First-principles data

r2SCAN + T-matrix and Boltzmann transport run on 4H-SiC, Nb replacing C, polytype 4H, site C(k), defect charge +1, Nb off-site after relaxation, defect density 1e20 cm^-3, scattering by free carriers excluded, direction-averaged (remark: this method missed its lab check on dopants that give free carriers; the defect's scattering is probably a little low) finished: κL at 200 K = 214 W/m-K, κL at 400 K = 99.3 W/m-K, κL at 600 K = 70.7 W/m-K